Computed values

At the LAK with a full core hole on r2SCAN geometries level, an O atom (neighbours Zn at 1.88 Å (which has 4 O), Zn at 2.01 Å (4 O), Zn at 2.09 Å (4 O), In at 2.20 Å (5 O)) in low-density non-crystalline InGaZnO₄ (mass density 5.24 g/cm³) (defect-free, quenched sample 3, 1 eV broadening, energy scale calibrated to ZnO's measured peak) (remark: such values missed their lab check; a learned potential made the glass) shows an O K-edge absorption onset at a cross section of 0.25 Mb of 531.53 eV, a normalized first moment of the O K-edge XAS spectrum over 528–548 eV of 538.28 eV, an O K-edge NEXAFS peak position (1st of 3) of 535.9 eV, a position of the 2nd of 3 oxygen K-edge absorption peaks of 540.7 eV and a position of the 3rd of 3 oxygen K-edge X-ray absorption peaks of 543.8 eV.